Computed values

HSE06 gives Rb4CuAu3O8 (space group Cm, monoclinic) a mean interatomic distance between copper and its 4 nearest neighbouring atoms of 1.828 Å and a mean interatomic distance between gold and its 4 nearest neighbouring atoms of 1.995 Å.
PBEsol predicts that CuAgSn2Zn2Mn2Se8 (space group C2, monoclinic) has a mean interatomic distance between copper and its 4 nearest neighbouring atoms of 2.390 Å and a mean interatomic distance between silver and its 4 nearest neighbouring atoms of 2.591 Å.
PBEsol gives Cu3AgHg2Sn2Te8 (space group C2, monoclinic) a mean interatomic distance between copper and its 4 nearest neighbouring atoms of 2.554 Å and a mean interatomic distance between silver and its 4 nearest neighbouring atoms of 2.712 Å.
HSE06 gives CuAg3Cd2Si2S4Te4 (space group C2) a mean interatomic distance between copper and its 4 nearest neighbouring atoms of 2.506 Å and a mean interatomic distance between silver and its 4 nearest neighbouring atoms of 2.669 Å.